Computed values

the gas-phase ion-pair formation e⁻ + RuOBr3 → RuBr3⁺ + O⁻ + e⁻ by CCSD(T)//ωB97X-D3(BJ) (remark: not checked against measurements; some of this molecule's thresholds have a large triples correction; a ground state's spin is unsure) -> thermodynamic threshold energy at 0 K 12.06 eV